DFT results

When lithium mercury antimonide (Li4HgSb2) in R-3m is calculated with GGA-PBEsol, the formation energy is -0.42 eV per atom.